{"compound": "cubic perovskite BaMoO3", "space_group": "Pm-3m", "system": "+3% biaxial strain parallel to (110)", "method": "AM05", "electronic density of states near the Fermi level (within about 0.2 eV) [states/eV per atom]": 0.390}